Calculated properties

| crystal | space group | case | functional | remark | result | experiment |
|---|---|---|---|---|---|---|
| VCaO$_3$ | Cmcm | - | DFT-HSE06 | - | average volume per atom 16.6 Å³ per atom | - |
| HgMn$_2$Mg$_3$S$_6$ | P3m1 | - | DFT-r2SCAN | not the ground state | maximum local spin moment 4.434 Bohr magnetons | - |
| Hf$_2$CB | I4$_1$/amd | - | DFT (LDA) | - | average volume per atom 12.7 Å³ per atom | - |
| PtTa | P4/nmm | - | DFT-r2SCAN | - | ab-plane electron-phonon resistivity at 300 K 11.68 μΩ cm; phonon contribution to the c-axis resistivity at 300 K 26.22 μΩ cm; λ$_e$-ph 0.367; electron MFP at 300 K 9.281 nm | - |
| trigonal Se | P3$_1$21 | - | HSE06+D3(BJ) | - | computed E$_g$ 1.62 eV | band gap 1.74 eV (hexagonal, 300 K) |
| MnPt5 | Cmmm | +1% biaxial strain in the (010) plane | DFT-HSE06 | - | computed E$_g$ 0.00 eV | - |
| Rh$_2$NbTi$_5$ | P$\bar{4}$m2 | - | r2SCAN+SOC | - | average volume per atom 15.9 Å³ per atom | - |
| Sn4ZnSe5 | I4 | - | DFT-r2SCAN | - | computed minimum direct band gap 0.863 eV | - |